Computed values

compound  symmetry  case  functional  result
NbW4  #166  -  r²SCAN  density 16.95 g/cm3; E_compound − E_competing phases 2 meV per atom; cohesion energy 7.72 eV per atom; total DOS at the Fermi energy 0.37 per eV per atom
Sc2ZrN(103) slab  #71  -  r²SCAN  γ_surf 1.43 J m⁻²
Zr3NbC4  #166  Be_i  r²SCAN  binding energy of a single interstitial Be atom -2.04 eV; ΔV_rel(Be_i) 9.5 Å³; change in total cell magnetisation on addition of one beryllium atom 0.00 μ_B
B20 CoSi  P213  dilute Zn solute  r²SCAN  solution enthalpy ΔH_sol of zinc 0.28 eV; heat of solution of zinc at its solubility limit 0.41 eV; Zn-induced volume change per dopant atom 3.4 Å³
Sc2MgO(10-13) slab  #194  -  r²SCAN  γ_surf 1.08 J m⁻²
Ta4AlC3(10-11) slab  #194  -  r²SCAN  γ_surf 2.47 J m⁻²
CrMn4Co10Si5  #166  -  r²SCAN  minimum anti-site pair energy -0.01 eV
Rb2SbBr5  I4mm  -  r2SCAN+rVV10  formation energy per atom -1.35 eV per atom